Simulation summary

With HSE06+BSE, we obtain for SrSiO3 (Pm-3m) (+1.5% uniaxial strain along [110]) a refractive index n at 589 nm with electron-hole interaction of 1.997. Experimentally, unstrained SrSiO3 (monoclinic) has a refractive index of 1.637 (at 589 nm, larger of two listed indices).

Calculations on A-type yttrium oxide (+1.6% biaxial strain in the (0001) plane) with HSE06+BSE yield a refractive index n at 589 nm with electron-hole interaction of 2.173. Measurements on unstrained Y2O3 (Ia-3) find a refractive index of 1.915 (single crystal, at 570 nm, 300 K).

With HSE06+BSE, we obtain for Mg₂SSe (P4̄m2) a refractive index n at 589 nm with electron-hole interaction of 2.354.

Calculations on Li₂PbGeSeS₃ (Cm) with G0W0+BSE yield a refractive index n at 589 nm with electron-hole interaction of 3.083.

With HSE06+BSE, we obtain for InAl₂N₃ (P3̄m1) (at 1.5 GPa) a refractive index n at 589 nm with electron-hole interaction of 2.502.

Calculations on CsLiS (P6̄m2) (on the lattice of CsLiSe) with HSE06+BSE yield a refractive index n at 589 nm with electron-hole interaction of 2.241.

Calculations on Ba3B2Sn3O12 (P-62m) with HSE06+BSE yield a refractive index n at 589 nm with electron-hole interaction of 1.924.

Calculations on SrO (strontium oxide) (P4/nmm) with HSE06+BSE yield a refractive index n at 589 nm with electron-hole interaction of 2.086. When SrO (Fm-3m) is measured, the refractive index is 1.87 (at 589.3 nm, 293 K).

Calculations on AlPO₄ (aluminum phosphate) (Cmmm) with HSE06+BSE yield a refractive index n at 589 nm with electron-hole interaction of 1.824. In experiments on AlPO4 (berlinite), the refractive index is 1.529 (at 589 nm, single tabulated index).

Calculations on BaSrGa4O8 (P-31m) (on the lattice of BaSrAl4O8) with HSE06+BSE yield a refractive index n at 589 nm with electron-hole interaction of 1.921.

Calculations on GaSF (R3m) (at 6 GPa) with HSE06+BSE yield a refractive index n at 589 nm with electron-hole interaction of 2.233.

Calculations on CdSbO₂F (P2₁/m) with HSE06+BSE yield a refractive index n at 589 nm with electron-hole interaction of 2.253.